First-principles data

We ran DFT-HSE06 on Zn4Pb2Se4TeS [Cm] and found that its calculated minimum direct band gap is 2.200 eV.